Computed values

compound; symmetry; functional; result; experiment
TiAl2Si; P4/nmm; GGA-PBE; "calculated density 3.59 g/cm3; energy relative to competing phases 45 meV atom⁻¹; cohesive energy of the solid 4.55 eV per atom; total DOS at the Fermi energy 0.39 per eV per atom"; -
WCoP; Pnma; r²SCAN; "calculated density 12.68 g/cm3; energy relative to competing phases 3 meV atom⁻¹; cohesive energy of the solid 5.73 eV per atom; total DOS at the Fermi energy 0.37 per eV per atom"; -
BN; F-43m; r²SCAN; "calculated density 3.50 g/cm3; cohesive energy of the solid 6.81 eV per atom"; density = 3.45 g/cm³ (zincblende, experimental, not X-ray), cohesive energy = 6.7 eV per atom (zincblende)
U2O2Cl5; Cmmm; r2SCAN+rVV10; "calculated density 4.75 g/cm3; energy relative to competing phases 18 meV atom⁻¹; cohesive energy of the solid 5.28 eV per atom"; -
CaAuGa; Pnma; r²SCAN; "calculated density 8.01 g/cm3; cohesive energy of the solid 3.55 eV per atom; total DOS at the Fermi energy 0.41 per eV per atom"; -
wolframite indium orthotantalate; P2/c; GGA-PBE; "calculated density 7.98 g/cm3; energy relative to competing phases -34 meV atom⁻¹; cohesive energy of the solid 6.16 eV per atom"; -
CsKAg2Te2; P-3m1; r2SCAN+rVV10; "calculated density 5.30 g/cm3; energy relative to competing phases -1 meV atom⁻¹; cohesive energy of the solid 2.93 eV per atom"; -
Ra2PtI2; Pnma; r2SCAN+rVV10; "calculated density 7.36 g/cm3; energy relative to competing phases 85 meV atom⁻¹; cohesive energy of the solid 3.92 eV per atom"; -
orthorhombic bismuth chromite; -; r2SCAN+U; "calculated density 8.80 g/cm3; energy relative to competing phases 19 meV atom⁻¹"; BiCrO3 (perovskite, C2/c): density = 8.715 g/cm³ (from unit-cell volume)
TlCr2RuO8; C2/m; r²SCAN; "calculated density 4.82 g/cm3; energy relative to competing phases 22 meV atom⁻¹; cohesive energy of the solid 4.77 eV per atom"; -
NaFe3O2N2; R-3m; r²SCAN; "calculated density 5.21 g/cm3; energy relative to competing phases 138 meV atom⁻¹; cohesive energy of the solid 4.62 eV per atom; total DOS at the Fermi energy 0.03 per eV per atom"; -
LiBiF4; I41/a; r²SCAN; "calculated density 6.22 g/cm3; energy relative to competing phases -1 meV atom⁻¹; cohesive energy of the solid 4.03 eV per atom"; -